crystal  method  remark  upper limit of log10 k∞ (k∞ in s⁻¹) at 200 °C  upper limit of log10 k∞ (k∞ in s⁻¹) at 300 °C  upper limit of log10 k∞ (k∞ in s⁻¹) at 400 °C
gas-phase reaction B(nPr)Cl2 → BCl2 + nPr  a collision-limit estimate on ωB97M-V//PBE0-D3(BJ)  not checked against measurements  -28.7  -20.2  -14.2
the gas-phase reaction ZrF → Zr + F  a collision-limit estimate on PBE0-D3(BJ)  not checked against measurements; a ground state's spin is unsure; spin-orbit coupling is treated only roughly  -52.3  -40.5  -32.2
gas-phase reaction BMe2(NHiPr) → BMe2 + NHiPr  a collision-limit estimate on ωB97M-V//PBE0-D3(BJ)  not checked against measurements  -40.4  -29.7  -22.2
gas-phase reaction Si(NMe2)(OMe)3 → Si(NMe2)(OMe)2 + OMe  a collision-limit estimate on r²SCAN-D4//PBE0-D3(BJ)  not checked against measurements  -32.8  -23.7  -17.3